According to B3LYP, YScGa4N6 [Cm] (+0.8% biaxial strain in the (100) plane) has a theoretical band gap Eg of 4.25 eV.
At the LDA level, Mn3GaN [Pm-3m] (+1% biaxial strain in the (001) plane) shows a theoretical band gap Eg of 0.00 eV.